Computed values

Task: estimate the r2SCAN+rVV10 result for a neutral Al vacancy defect (site 3 of 3) in Al5 Rh6 Ti1 in Cmmm, No. 65 (36 atoms per supercell).
Answer: N(E) within ~0.4 eV of E_F 0.294 states/eV per atom

Task: estimate the DFT-r2SCAN result for As substituting for P (site 1 of 2) in Cu3P2O8 in R3 (1 in 4) (remark: not the ground state).
Answer: lattice parameter a 7.620 Å, c 9.334 Å, mean dopant–neighbour distance over the 4 closest atoms 1.700 Å and relative change in mean atomic volume 1.680 %

Q: What does DFT-r2SCAN give for the (110) facet of Ag1 Au1 Ta1 in P4/nmm, No. 129 (t_film = 6.0 Å)?
A: The N(E) within ~0.2 eV of E_F is 0.484 states/eV per atom.

Q: What does DFT-r2SCAN give for a neutral native Mo interstitial in I1 Mo3 Se3 in R-3, No. 148 (relative to the pure elements, supercell of 28 atoms)?
A: The formation energy is 1.6 eV.

Q: What does vdW-DF3-opt2 give for Ga incorporated on the Ge sublattice (next to 4 Ge) in Ge3 Si7 in I-4m2, No. 119 (1/9 substitution)?
A: The calculated max. energy gap near E_F is 0.251 eV and the calculated energy of the lowest unoccupied state relative to the highest occupied state is 0.000 eV.
Experimentally, Si0.7Ge0.3 (alloy, amorphous) has an optical gap of 1.5 eV (film, hydrogenated (a-SiGe:H), Tauc plot).

Q: What does DFT-PBEsol give for a neutral Ti vacancy defect (5-fold site) in Ge6 Ti5 Zr5 in Amm2, No. 38 (32 atoms per supercell)?
A: The N(E) within ~0.4 eV of E_F is 0.646 states/eV per atom.

Q: What does DFT-PBEsol give for a neutral P-on-As antisite defect (site 2 of 5) in As5 Ga8 P3 in Cm, No. 8 (relative to the pure elements, supercell of 32 atoms)?
A: The formation energy is -0.2 eV.

Q: What does MACE-MPA-0 (machine-learned potential) give for a neutral Cd vacancy defect in Cd3 Se7 Zn4 in R3, No. 146 (relative to the pure elements, supercell of 42 atoms)?
A: The formation energy is 1.8 eV.

Task: estimate the DFT-r2SCAN result for a neutral Al vacancy defect (site 2 of 3) in Al3 Cu3 Ti2 in Pmmm, No. 47 (32 atoms per supercell).
Answer: N(E) within ~0.4 eV of E_F 0.700 states/eV per atom

Q: What does r2SCAN+SOC give for the (110) surface of YScIrZn in F-43m (4.7 Å film)?
A: The N(E) within ~0.2 eV of E_F is 0.988 states/eV per atom.

Q: What does r2SCAN+rVV10 give for Ru2Co2PtAl5 in P4mm?
A: The N(E) within ~0.4 eV of E_F is 0.411 states/eV per atom, the spin polarisation of the electronic states near the Fermi level is 2.63 % and the maximum spin magnetic moment on a single atom is 0.644 μB.

Task: estimate the DFT-HSE06 result for As incorporated on the S sublattice (next to 3 Cd and 1 Mg) in Cd3 Hg1 Mg2 S6 in Cm, No. 8 (1/18 substitution).
Answer: calculated max. energy gap near E_F 0.990 eV, net spin magnetisation per cell 1 μB and maximum spin magnetic moment on a single atom 0.286 μB

Task: estimate the DFT-PBEsol result for Ag1 Cu1 In2 Ni2 in Amm2, No. 38.
Answer: volume 17 Å^3/atom

Q: What does DFT-PBEsol give for Co2 Pt7 in Fmmm, No. 69?
A: The lowest q = 0 optical phonon frequency ν_opt (minus sign if imaginary) is 83.36 cm-1.

Q: What does DFT-HSE06 give for a sheet of Hf2TaSSe5?
A: The N(E) within ~0.4 eV of E_F is 0.278 states/eV per atom.

Q: What does r2SCAN+SOC give for Lu incorporated on the Y sublattice in Al9 Ca1 Y2 in R-3m, No. 166 (1/8 substitution)?
A: The substitutional energy is 0.2 eV.

Q: What does DFT-HSE06 give for the (110) facet of Co1 Nb2 Rh1 in P4/mmm, No. 123 (t_film = 5.9 Å)?
A: The calculated E_g is 0.0 eV.

Task: estimate the vdW-DF result for a (001) film of In2HfO5 (about 11 Å thick (on the ordered crystal's own axes), with Sc for the outermost In).
Answer: EA 2.3 eV

Q: What does DFT-r2SCAN give for S incorporated on the P sublattice (site 2 of 3) in In6 N2 P3 Sb1 in Pm, No. 6 (1/6 substitution)?
A: The lattice parameter a is 5.685 Å, the cell length b is 4.038 Å, the c is 12.17 Å, the mean dopant–neighbour distance over the 4 closest atoms is 2.629 Å and the relative change in mean atomic volume is 0.598 %.

Q: What does rev-vdW-DF2 give for a neutral Si-on-Pt antisite in PtNi2Si3 in R3m (24-atom cell)?
A: The N(E) within ~0.4 eV of E_F is 0.377 states/eV per atom.

Task: estimate the DFT-HSE06 result for Ga incorporated on the In sublattice in Ag2 In4 Sc1 in P4/mmm, No. 123 (1/16 substitution) (remark: doubtful: it includes the strain energy of another functional's geometry).
Answer: substitutional energy 0.1 eV

Task: estimate the DFT-HSE06 result for Sn incorporated on the Mg sublattice in Al4 Mg1 Y1 in P-3m1, No. 164 (1/6 substitution).
Answer: N(E) within ~0.4 eV of E_F 0.386 states/eV per atom

Task: estimate the DFT (LDA) result for Al1 Sc1 Zr1 in I4mm, No. 107 (remark: doubtful: it includes the strain energy of another functional's geometry).
Answer: ΔE_f -0.3 eV/atom

Q: What does TM give for URuGa5 in P4/mmm (remark: not the ground state)?
A: The N(E) within ~0.4 eV of E_F is 0.796 states/eV per atom, the spin polarisation of the electronic states near the Fermi level is 21.82 % and the maximum spin magnetic moment on a single atom is 1.698 μB.